Computed values

DFT (LDA) run on TaSn₃S₅Te₃ (Pm) (remark: doubtful: it includes the strain energy of another functional's geometry) finished: formation energy from the elements = -0.4 eV atom⁻¹
B3LYP run on CaHgAsCl (R3̄m) finished: calculated E_g (direct) = 0.860 eV
SCAN run on LiPS (P2₁/m) finished: formation energy from the elements = -0.8 eV atom⁻¹
AM05 run on CoSi (cobalt monosilicide) (P6₃/mmc) (remark: doubtful: it includes the strain energy of another functional's geometry) finished: ΔE relative to P213 = 355.8 meV per atom
DFT (r2SCAN) run on La₆CuNi₃ (Amm2) finished: atomic volume = 26 Å^3/atom
WC run on Al₂RuGa₃ (R3̄m) finished: DOS near E_F (about ±0.2 eV) = 0.496 states/eV per atom
PET-MAD-S 1.6 (machine-learned potential) run on CuNb₂Sb₃ (P4̄m2), uniaxial [001] strain of -0.75% (remark: without LO-TO splitting) finished: maximum zone-center phonon frequency (no LO-TO splitting) = 216 cm^-1
rev-vdW-DF2 run on LiI (lithium iodide) (P3̄m1), uniaxial [11̄00] strain of -0.5% finished: calculated E_g (direct) = 3.950 eV; vs measured: unstrained LiI (Fm-3m): band gap 5.9 eV
DFT (PBEsol) run on BaCuGa (P4/nmm) finished: DOS near E_F (about ±0.2 eV) = 0.734 states/eV per atom, direction-averaged Drude plasma frequency = 3.908 eV, in-plane Drude plasma frequency = 4.590 eV, ħω_p,c = 1.920 eV, bulk resistivity × MFP, directional mean = 15.72 10⁻¹⁶ Ω m², ab-plane ρ × λ = 11.42 10⁻¹⁶ Ω m²
hybrid DFT (HSE06) run on Ta₃RuV₂N₆ (P6̄) finished: DOS near E_F (about ±0.4 eV) = 0.397 states/eV per atom
DFT (PBEsol) run on KICl₂ (potassium dichloroiodate) (C2/c) finished: formation energy from the elements = -1.2 eV atom⁻¹
DFT (PBEsol) run on Cu3AgGe2Se2Te4 (P1) finished: atomic volume = 25 Å^3/atom
vdW-DF-cx run on ordered In₀.₆₂₅Al₀.₃₇₅Sb (Cm) finished: calculated energy gap = 0.3 eV
SCAN run on MgSnZn2O4 (Pmm2) (remark: doubtful: it includes the strain energy of another functional's geometry) finished: formation energy from the elements = -1.7 eV atom⁻¹
SG4 run on GaAlN2 (P4/nmm), at 5 GPa finished: calculated E_g (direct) = 2.451 eV
DFT (r2SCAN) run on IrAg₃ (Cmmm) finished: calculated density = 13.18 g/cm^3, nearest-neighbor distance averaged over all atoms = 2.727 Å, unit-cell edge length a = 5.757 Å, lattice parameter b = 8.282 Å, c-axis length = 2.727 Å, mean bond length between the Ag site and its 12 nearest neighbours = 2.845 Å
hybrid DFT (HSE06) run on W₂CSi (Imm2) finished: atomic volume = 13 Å^3/atom
HISS run on TaNbBi2O10 (Amm2) finished: Debye temperature from elastic constants = 267.9 K
DFT (r2SCAN) run on SrNbNO₂ (P4mm), [100], [001] shear strain component = +3% finished: strain energy = 2.756 meV per atom, τ_shear = 2.095 GPa
DFT (PBEsol) run on ordered Cd₀.₅Hg₀.₅Se₀.₂₅Te₀.₇₅ (R3m) finished: formation energy from the elements = -0.3 eV atom⁻¹
DFT (PBEsol) run on Na₂CdSiSe₄ (I4̄) finished: calculated E_g (direct) = 2.021 eV
MACE-MPA-0 (machine-learned potential) run on corundum iridium(III) oxide finished: formation energy from the elements = -0.4 eV atom⁻¹
r²SCAN+SOC run on Nb₅Zn (P6̄2m) finished: formation energy from the elements = 0.2 eV atom⁻¹
DFT (PBEsol) run on MgZn₂In₂Se₆ (P1), +2% (100) biaxial strain (remark: without LO-TO splitting) finished: maximum zone-center phonon frequency (no LO-TO splitting) = 305 cm^-1